DFT results

ScNi2Ge2 in I4/mmm | PBEsol+DMFT | largest lasting moment of a d shell in the paramagnet 0.084 μB | largest instantaneous moment of a d shell 0.978 μB | mass enhancement of the quasiparticles 1.196
CoFe in P-6m2 | PBEsol+DMFT | largest lasting moment of a d shell in the paramagnet 0.663 μB | largest instantaneous moment of a d shell 1.943 μB | mass enhancement of the quasiparticles 1.743
IrCo in P-3m1, (10-10) surface, 6.9 Å film | PBEsol+DMFT | largest lasting moment of a d shell in the paramagnet 1.221 μB | largest instantaneous moment of a d shell 1.769 μB | mass enhancement of the quasiparticles 2.442
Co2Al3Ga in Pn-3m | PBEsol+DMFT | largest lasting moment of a d shell in the paramagnet 0.138 μB | largest instantaneous moment of a d shell 1.313 μB | mass enhancement of the quasiparticles 1.275
c-hafnium(IV) nitride, point defect Pd_Hf, 1 in 12 | PBEsol+DMFT | largest lasting moment of a d shell in the paramagnet 0.133 μB | largest instantaneous moment of a d shell 0.959 μB
Fe3Co2 in I4/mmm | PBEsol+DMFT | largest lasting moment of a d shell in the paramagnet 2.369 μB | largest instantaneous moment of a d shell 2.653 μB
Hf3ZrCo4Ni4In4 in P-43m | PBEsol+DMFT | largest lasting moment of a d shell in the paramagnet 0.665 μB | largest instantaneous moment of a d shell 1.503 μB | mass enhancement of the quasiparticles 1.941
PdAuSb4 in P4/mmm | PBEsol+DMFT | largest lasting moment of a d shell in the paramagnet 0.000 μB | largest instantaneous moment of a d shell 0.728 μB | mass enhancement of the quasiparticles 1.005